Calculated properties

| Crystal | Case | Method | Remark | Result |
|---|---|---|---|---|
| non-crystalline In–Ga–Zn oxide with [In]:[Ga]:[Zn] = 2:1:3 | In atom (with a share of the trapped electrons; neighbours O at 2.15, 2.24, 2.32 and 2.34 Å; nearest metal In at 3.35 Å; 1.91 Å from the defect) at an O vacancy (charge 0; the missing O was bonded to 3 In and 1 Zn; nearest metals In at 1.9 Å, Zn at 2.3 Å, In at 2.4 Å, In at 2.5 Å and Zn at 2.8 Å) | HSE06 on r2SCAN geometries | such values missed their lab check, which had only other elements; a learned potential made the glass; it may ionize in a larger cell | quadrupole coupling constant C_Q of ¹¹⁵In -200 MHz; electric field gradient asymmetry parameter 0.23 |
| Mo(110), with half a layer of O in threefold hollows (2×1) | one impact of a neutral 25 eV Ar atom, incident along the normal, aimed at a point 0.1 Å from the highest atom, which is O, on a line that passes 0.10 Å from O 1.1 Å above the top and 1.65 Å from Mo at the top, slab at 0 K, depths below the host's highest atom, negative above it | r2SCAN molecular dynamics | one trajectory, not a mean | total kinetic energy of the slab atoms after 376.6 fs 5.18 eV |
| non-crystalline In–Ga–Zn oxide with [In]:[Ga]:[Zn] = 2:1:2 | O atom (bonded to 1 In, 1 Ga and 2 Zn; 3.32 Å from the defect) at an O vacancy holding two H (charge +2; as one H on metal and a hydroxyl; the missing O was bonded to 2 In and 1 Zn; nearest metals In at 1.8 Å, Zn at 2.5 Å, Zn at 2.7 Å, In at 2.8 Å and Zn at 3.2 Å) | DFT (r2SCAN) | not checked against measurements; a learned potential made the glass; the structure isn't a minimum in HSE06; includes a lasting rearrangement of the glass; without the cell's charged background, about 0.2 eV higher per unit of positive charge; with the core hole its sign may differ | initial-state contribution to the O 1s binding energy shift from the average over O atoms in the defect-free film 0.27 eV; initial-state ΔBE(O 1s) vs. the same atom without the defect -0.14 eV |
| Hf₀.₅Zr₀.₅O₂ in the tetragonal P42/nmc phase with 3.12% calcium and 6.25% tantalum substitution on the cation sublattice | fully relaxed, single Zr₁₅Hf₁₄Ta₂CaO₆₄ SQS | r2SCAN+rVV10 | not checked against measurements; the tetragonal cell is distorted, and is tetragonal only on average | average ion-clamped dielectric constant ε_∞ 4.95 |
| Mo monomer on Al(111) with a quarter of the first-layer atoms replaced by Sn | - | r2SCAN+rVV10 | the adatom is metastable, as it's lower once it enters or rearranges the surface; the adatom is partly embedded, or the surface buckles under it; the added element's arrangement is assumed | ΔE for adatom–surface atom exchange -2.073 eV |
| non-crystalline In–Ga–Zn oxide with [In]:[Ga]:[Zn] = 3:1:1 | In atom (bonded to 6 O; 3.74 Å from the defect) at an O vacancy (charge +2; the missing O was bonded to 2 In and 1 Ga; nearest metals Ga at 2.1 Å, In at 2.2 Å, In at 2.3 Å, In at 3.1 Å and Zn at 3.4 Å) | DFT (r2SCAN) | not checked against measurements; a learned potential made the glass; without the cell's charged background, about 0.2 eV higher per unit of positive charge; with the core hole its sign may differ | initial-state contribution to the In 1s binding energy shift from the average over In atoms in the defect-free film 0.09 eV; initial-state ΔBE(In 1s) vs. the same atom without the defect -0.09 eV |
| diffusion of the pair of substitutional S and a vacancy on Al sites along the coincidence interface of Al3Sc(111) with Ta-terminated WC-type TaN(0001) | lattices matched 1:4 by surface cells, in-plane rotation 0°, TaN lattice strained to fit by -1.6% and -1.6% | DFT (r2SCAN) | this method missed its lab check; an idealized interface | E_m along [10-1] 1.32 eV; E_m along [-12-1] 1.32 eV; minimum migration barrier over directions, relative to the bulk value -0.09 eV; migration barrier in the easiest direction minus the bulk's, plus the segregation energy -0.23 eV |
| fcc Cu Σ5(310)[001] STGB (Ge on a host site at the boundary) | areal density of 1 Ge per 0.20 nm² of interface, extension normal to the interface at 0 K, in-plane cell vectors frozen, 40-site bicrystal, minimum width 3.6 Å, interfaces 12 Å apart, strain relative to the Ge-free bicrystal length, tensile stress positive | DFT (PBEsol) | not fully relaxed | normal component of stress at 15.75% extension 8.9 GPa; normal component of stress at 16.5% extension 10.4 GPa; normal component of stress at 18% extension 9.2 GPa; normal component of stress at 21% extension 10.1 GPa; normal component of stress at 24% extension 9.8 GPa |